First-principles data

a-InGaZnO4 (low density, 5.53 g/cc), In atom (bonded to 6 O; 3.55 Å from the defect) at interstitial H (charge +1; as a hydroxyl; nearest metals Zn at 2.3 Å, Zn at 2.4 Å, In at 2.5 Å, Ga at 2.7 Å and Ga at 3.4 Å) by r2SCAN (remark: not checked against measurements; a learned potential made the glass; without the cell's charged background, about 0.2 eV higher per unit of positive charge; with the core hole its sign may differ) → initial-state chemical shift of the In 1s binding energy from its mean in the defect-free film -0.37 eV, In 1s BE shift (initial state only, same atom, defective minus pristine) -0.06 eV